Simulation summary

Within CCSD(T)//ωB97X-D3(BJ), the O⁻ + RhI2⁺ (rearranged) ion-pair channel of gas-phase RhOI2 under electron impact (remark: not checked against measurements; some of this molecule's thresholds have a large triples correction) is found to have a thermochemical threshold at 0 K of 11.27 eV.
Vacancy-trapped oxygen in Pd [Fm-3m, no. 225] was studied in r2SCAN (remark: not checked against measurements; run without spin, though r2SCAN would give the crystal moments), where its base-10 logarithm of the number of vacancies per host atom needed to bind half of the oxygen atoms at 100 °C equals -11.3, its base-10 logarithm of the number of vacancies per host atom needed to bind half of the oxygen atoms at 400 °C equals -6.7 and its base-10 logarithm of the number of vacancies per host atom needed to bind half of the oxygen atoms at 800 °C equals -4.5.
Interstitial Pt (Pt_i) in β-Si3N4 (lowest-energy state along the hop path) was studied in PBEsol (remark: not checked against measurements), where its relaxation volume ΔV_rel of the 0 charge state equals 3.1 Å^3.
thermal ALD of Mo on Mo(110) from Mo(PhMe)2, then H2 (doses: 10 Pa for 2 s then 100 Pa for 10 s, with 5 s purges) was studied in a mean-field microkinetic model on RPBE//rev-vdW-DF2 (worse than guessing on published processes) (remark: this model missed its lab check; the model has no sink for the precursor's carbon, so any that stays limits growth; no growth of Mo; that may be false, as this functional puts deposition too far uphill), where its net number of Mo atoms deposited per unit area per cycle at 100 °C equals 0.00 atoms/nm², its net number of Mo atoms deposited per unit area per cycle at 200 °C equals 0.00 atoms/nm² and its net number of Mo atoms deposited per unit area per cycle at 300 °C equals 0.00 atoms/nm².
one H atom captured in an O vacancy in a-InGaZnO_x (In:Ga:Zn = 1:1:4) (H bound to a pair of Zn atoms at distances of 1.64 and 1.73 Å, q = 0, no O closer to H than the one at 2.68 Å) was studied in r2SCAN (remark: a learned potential made the glass), where its Bader charge of H equals -0.44 e.
Pca2₁ Hf0.5Zr0.5O2 with 9.38% Cd on cation sites, compensated by vacancies on 4.69% of O sites (fully relaxed, one Zr15Hf14Cd3O61 special quasirandom structure (SQS), single-domain, x_1 along the long axis and x_3 along P, with P referenced to fluorite) was studied in r2SCAN+rVV10 (remark: the polar phase is strongly distorted; a more distorted form of the stress-free polar phase is lower; functionals disagree widely), where its e33^clamped-ion equals 0.43 C m⁻² and its internal-strain contribution to the piezoelectric constant e33 equals -0.92 C m⁻².
Within LAK + Boltzmann transport with a constant mean free path, CaNi4Sn2 [I4/mcm, no. 140] (crystal structure from r2SCAN) (remark: the same calculation in r2SCAN missed its lab check; so anisotropic that a polycrystal's value can lie far from the mean) is found to have an apparent carrier density 1/(e·abs(⟨RH⟩)) at 295 K of 2.14 ×10²² cm⁻³ and a μ_Hall/ℓ (T = 295 K, MFP ℓ in nm) of 1.77 cm²/Vs.
Within LDA, rutile TiO2 with 2 Ti replaced by Sc and 1 oxygen vacancy in a supercell of 8 formula units (epitaxial (001) film at 0% biaxial strain, lowest in energy of the configurations tested, Imm2, referred to ideal rutile axes, a ≤ b) (remark: the same calculation in PBEsol on the r2SCAN+rVV10 structure missed its lab check) is found to have an electronic dielectric constant along a of 5.84, a clamped-ion permittivity along the b axis of 5.84 and an optical permittivity ε∞ along c of 6.52.